Task: estimate the DFT (PBEsol) result for trigonal ordered Cd0.5Zn0.5S (P3m1, trigonal).
Answer: minimum optical phonon frequency ω_min at the Γ point (imaginary modes negative) 49.46 cm^-1, orientationally averaged electronic relative permittivity ε_r,∞ 6.180 and directionally averaged long-wavelength refractive index 2.486

Task: estimate the MACE-MPA-0 (machine-learned potential) result for tetragonal Mg4CuO5 (I4/m, tetragonal).
Answer: minimum optical phonon frequency ω_min at the Γ point (imaginary modes negative) 185.0 cm^-1